Within GGA-PBEsol, Ba$_{4}$TeSI$_{2}$ (P2/m) is found to have a formation energy of -1.80 eV per atom.
Within PET-OMat-S (machine-learned potential), intermetallic AlYPd$_{2}$ (P4/mmm) is found to have a formation energy of -0.81 eV per atom.
Within HSE, LiZrAsO$_{5}$ (C2/c) is found to have a formation energy of -2.38 eV per atom.
Within PET-OMat-S (machine-learned potential), KNa$_{2}$BP$_{2}$ (I4/mmm) is found to have a formation energy of -0.37 eV per atom.